Computed values

Formula & System & Method & Remark & net number of Ir atoms deposited per unit area per cycle at 400 °C [atoms/nm²] \\
\hline
thermal ALD of Ir on Ir(111) from Ir(Me-amd)(CO)2, then chd & doses: 10 Pa for 2 s then 100 Pa for 10 s, with 5 s purges, Me-amd: N,N'-dimethylacetamidinate, chd: 1,3-cyclohexadiene & a mean-field microkinetic model on RPBE//rev-vdW-DF2 (worse than guessing on published processes) & this model missed its lab check; the model has no sink for the precursor's carbon, so any that stays limits growth; self-limited growth, with solid C favoured; growth that counts as self-limited may still rise with the dose & 0.24 \\